Calculated properties

SevenNet-l3i5 (machine-learned potential) run on YNiSi (P-6m2) (remark: doubtful: it relaxed to a cell whose proportions differ from the given one's by over 8%) finished: VRH shear modulus G = 34.96 GPa, VRH Young's modulus = 93.94 GPa, C11 = 179.7 GPa, C12 = 98.47 GPa, C13 = 86.93 GPa, C33 = 89.90 GPa
PET-OMat-S (machine-learned potential) run on ZrNb₃C₂N₂ (P4/mmm) finished: VRH shear modulus G = 155.4 GPa, VRH Young's modulus = 391.2 GPa, C11 = 545.3 GPa, C12 = 127.0 GPa, C13 = 123.5 GPa, C33 = 598.9 GPa
PBEsol run on Al₃P₂Bi (P4̄m2) finished: VRH shear modulus G = 31.87 GPa, VRH Young's modulus = 82.74 GPa, C11 = 111.8 GPa, C12 = 42.42 GPa, C13 = 52.75 GPa, C33 = 95.19 GPa
SevenNet-l3i5 (machine-learned potential) run on AgCuCdSiTe₄ (I4̄) finished: VRH shear modulus G = 14.51 GPa, VRH Young's modulus = 38.85 GPa, C11 = 54.19 GPa, C12 = 34.53 GPa, C13 = 33.95 GPa, C33 = 49.04 GPa
r²SCAN run on cadmium(II) telluride (Cmc2₁) finished: VRH shear modulus G = 13.69 GPa, VRH Young's modulus = 36.91 GPa, Poisson's ratio (Hill) = 0.348, polycrystalline P-wave velocity = 3.224 km s⁻¹, transverse acoustic velocity v_T in polycrystalline form = 1.557 km s⁻¹, Debye temperature derived from elastic moduli = 158.8 K [experiment: CdTe (F-43m): shear modulus = 13.9 GPa (polycrystal), Young's modulus = 38.4 GPa, Poisson's ratio = 0.4; CdTe (zincblende, F-43m): longitudinal speed of sound = 3.4 km/s (300 K), transverse speed of sound = 1.7 km/s (300 K), Debye temperature = 160 K (calorimetric, low-temperature limit)]
PET-MAD-S 1.6 (machine-learned potential) run on In₃Ga₂AsBi₄ (Imm2) finished: VRH shear modulus G = 21.71 GPa, VRH Young's modulus = 55.28 GPa, Poisson's ratio (Hill) = 0.273, polycrystalline P-wave velocity = 3.182 km s⁻¹, transverse acoustic velocity v_T in polycrystalline form = 1.778 km s⁻¹, Debye temperature derived from elastic moduli = 182.4 K
PET-MAD-S 1.6+D3(BJ) (machine-learned potential) run on Zr2SnS5Te (P1) finished: VRH shear modulus G = 18.31 GPa, VRH Young's modulus = 45.86 GPa, Poisson's ratio (Hill) = 0.252
PBEsol run on Ba₄Cd₂Bi₃As (Cm) finished: VRH shear modulus G = 16.55 GPa, VRH Young's modulus = 42.41 GPa, highest Gamma-point phonon wavenumber of the calculated cell = 146.0 cm^-1, mixing enthalpy with respect to Cmc21 Ba₂CdBi₂ and Cmc21 Ba₂CdAs₂ = 5.610 meV atom⁻¹, Poisson's ratio (Hill) = 0.281, polycrystalline P-wave velocity = 2.854 km s⁻¹
MACE-MPA-0 (machine-learned potential) run on Ba₃CaP₄As₄ (Cm) (remark: doubtful: it relaxed to a cell whose proportions differ from the given one's by over 8%) finished: VRH shear modulus G = 17.34 GPa, VRH Young's modulus = 45.38 GPa, highest Gamma-point phonon wavenumber of the calculated cell = 302.9 cm^-1, mixing enthalpy with respect to P21/m BaPAs and P21/m CaPAs = 23.71 meV atom⁻¹, Poisson's ratio (Hill) = 0.309, polycrystalline P-wave velocity = 3.729 km s⁻¹
LDA run on Al₃BAs₂P₂ (Fmm2) finished: VRH shear modulus G = 57.76 GPa, VRH Young's modulus = 144.0 GPa, highest Gamma-point phonon wavenumber of the calculated cell = 628.6 cm^-1, mixing enthalpy with respect to P4̄m2 B₂AsP and P4̄m2 Al₂AsP = 102.4 meV atom⁻¹, Poisson's ratio (Hill) = 0.246, Vickers hardness predicted by an empirical model = 8.722 GPa
SevenNet-l3i5 (machine-learned potential) run on Ti₅MoAl₂C₄ (P3m1) finished: VRH shear modulus G = 87.58 GPa, VRH Young's modulus = 223.0 GPa, C11 = 298.5 GPa, C12 = 105.6 GPa, C13 = 96.73 GPa, C33 = 280.3 GPa
PET-OMat-S (machine-learned potential) run on Ir₂NiAu₂ (R3̄m) finished: VRH shear modulus G = 68.09 GPa, VRH Young's modulus = 184.1 GPa, C11 = 322.4 GPa, C12 = 162.8 GPa, C13 = 152.6 GPa, C33 = 290.3 GPa